r²SCAN gives the (100) surface of BaSrTa2O7 in Immm (ending in BaSrTa2O7 over BaSrTa2O7) an E_surf of 0.99 J/m^2. r²SCAN gives the (112) surface plane of orthorhombic intermetallic SrNiIn4 in #63 (In-terminated, with Ni beneath) an E_surf of 0.76 J/m^2. r²SCAN predicts that the (110) surface of L12 MnPt3 in Pm-3m (ending in half a plane of MnPt over 2 Pt) has an E_surf of 2.18 J/m^2. r²SCAN gives the (111) surface plane of rock-salt scandium monosulfide (terminated by half a layer of S, with Sc beneath) an E_surf of 1.28 J/m^2. r²SCAN gives the (001) surface plane of tetragonal yttrium manganese silicide YMn2Si2 in #139 (terminated by half a layer of Y, with Si beneath) an E_surf of 1.96 J/m^2. r²SCAN predicts that the (010) surface plane of orthorhombic RuSbAs in #31 (As-terminated, with Ru beneath) has an E_surf of 1.27 J/m^2. r²SCAN gives the (110) surface plane of thortveitite-type magnesium pyroarsenate (terminated by 2 O, with Mg beneath) an E_surf of 0.61 J/m^2. r²SCAN predicts that the (101) surface plane of tetragonal intermetallic ScTiCu4In2 in #123 (terminated by half a layer of In, with Cu beneath) has an E_surf of 1.65 J/m^2. r2SCAN+U gives the (001) surface plane of monoclinic indium titanium vanadium fluoride InTiVF6 in #15 (terminated by half a layer of In, with 3 F beneath) an E_surf of 0.07 J/m^2. r2SCAN+rVV10 gives the (10-10) surface plane of trigonal intermetallic BaMg2Bi2 in #164 (terminated by half a layer of Ba, with MgBi beneath) an E_surf of 0.69 J/m^2. r2SCAN+rVV10 gives the (001) surface plane of monoclinic barium calcium tin sulfide Ba2CaSnS4 in #10 (terminated by half a layer of BaSn, with S beneath) an E_surf of 0.56 J/m^2. r2SCAN+rVV10 predicts that the (101) surface plane of tetragonal intermetallic BaZnBi2 in #139 (terminated by half a layer of Bi, with Bi and Zn beneath) has an E_surf of 0.58 J/m^2. r²SCAN gives the (0001) surface plane of trigonal iridium germanide IrGe4 in #152 (terminated by half a layer of Ge, with Ge beneath) an E_surf of 1.26 J/m^2. r²SCAN predicts that the (010) surface plane of monoclinic thulium molybdenum silicide Tm2Mo3Si4 in #14 (TmMo-terminated, with Si beneath) has an E_surf of 2.24 J/m^2. r²SCAN predicts that the (110) surface plane of CsCl-type SmTl (SmTl-terminated, with SmTl beneath) has an E_surf of 0.86 J/m^2. r²SCAN gives the (110) surface plane of B2 AuZn (AuZn-terminated, with AuZn beneath) an E_surf of 0.90 J/m^2. r²SCAN gives the (201) surface plane of orthorhombic yttrium hafnium nitride Y3HfN4 in #65 (N-terminated, with Y3HfN2 beneath) an E_surf of 1.22 J/m^2. r2SCAN+rVV10 predicts that the (01-15) surface plane of rhombohedral phosphorus (P-terminated, with P beneath) has an E_surf of 0.39 J/m^2. r2SCAN+rVV10 gives the (001) surface of YZrSb in I4/mmm (ending in Y over Sb) an E_surf of 1.05 J/m^2. r²SCAN predicts that the (001) surface plane of triclinic intermetallic YMg2Co in #2 (Mg-terminated, with Mg and Y beneath) has an E_surf of 0.72 J/m^2. r²SCAN predicts that the (11-20) surface plane of rhombohedral samarium copper oxide SmCuO2 in #166 (SmCuO2-terminated, with SmCuO2 beneath) has an E_surf of 1.05 J/m^2. r²SCAN predicts that the (101) surface plane of tetragonal europium dicarbide in #139 (terminated by half a layer of C, with half a layer of C and Eu beneath) has an E_surf of 1.38 J/m^2. r2SCAN+rVV10 predicts that the (10-11) surface plane of rhombohedral rubidium thulium sulfide RbTmS2 in #166 (terminated by half a layer of Rb, with S beneath) has an E_surf of 0.70 J/m^2. r²SCAN gives the (116) surface plane of tetragonal Sr2NdCu2NbO8 in #140 (terminated by half a layer of O, with 2 O beneath) an E_surf of 0.98 J/m^2.